Calculated properties

We ran r2SCAN + T-matrix and Boltzmann transport on Mn on Ga's site in wurtzite GaN (P63mc) (charge +2, 2 unpaired electrons, no free-carrier scattering, 1e20 defects/cm³, 300 K, relaxation-time approximation) (remark: this method missed its lab check on dopants that give free carriers; the defect's scattering is probably a little low; leaves out scattering by the defect's spin or reorientation; the change in the bonds probably reaches beyond the atoms calculated) and found that its phonon frequency at 50% cumulative lattice thermal conductivity is 2.3 THz and its Λ_ph at 50% cumulative κ_ph is 850 nm.